{"formula": "the reaction Ru(CH2CHCHCH2)(PhEt)* → Ru(CH2CHCCH2)(PhEt)* + H* on Ru(10-15) precovered with 5.9 CO per nm²", "case": "1.69 nm² cell, PhEt: ethylbenzene", "xc": "optB88-vdW//rev-vdW-DF2", "remark": "the same calculation in rev-vdW-DF2 missed its lab check on clean surfaces' barriers; any barrier to entering the layer is left out", "energy of the transition state relative to the gas-phase reactant [eV]": -3.25}
{"formula": "reaction HI* → H* + I* on Mo(110) precovered with 1.1 PhMe per nm²", "case": "1.75 nm² cell", "xc": "optB88-vdW//rev-vdW-DF2", "remark": "the same calculation in rev-vdW-DF2 missed its lab check on clean surfaces' barriers; any barrier to entering the layer is left out", "energy of the transition state relative to the gas-phase reactant [eV]": -0.79}
{"formula": "BH3* dissociating to BH2* + H* on Rh(111) at 2.5 Me-amd/nm²", "case": "1.57 nm² cell, Me-amd: N,N'-dimethylacetamidinate", "xc": "rev-vdW-DF2", "remark": "this method missed its lab check on clean surfaces' barriers; any barrier to entering the layer is left out", "energy of the transition state relative to the gas-phase reactant [eV]": -2.56}